First-principles data

formula; symmetry; theory; volume [Å³ per atom]
LaAg2HgSi; I4mm; PET-OMat-S (machine-learned potential); 22.4
tetragonal Al₂GeTe; I-42d; r2SCAN+rVV10; 26.5